Calculated properties

PtZnIn in F-43m, #216, (1 1 0) face, film thickness 4.3 Å | HSE12s+SOC | computed band gap: 0.00 eV
Co₄Ni₅ in I4/mmm, #139, (1 0 0) face, film thickness 7.4 Å | r2SCAN+SOC | net moment: 1.25 μB/atom
WMoIr₃Co₃ in P-6m2, #187 | PBEsol | density of states within about 0.4 eV of the Fermi level: 0.770 states/eV per atom | spin polarisation near the Fermi level: 3.05 % | largest spin moment on one atom: 0.512 μB
BeAg2SiTe4 in I-4, Fe substituting for Si, 1 in 4 | r2SCAN | substitution energy: 0.72 eV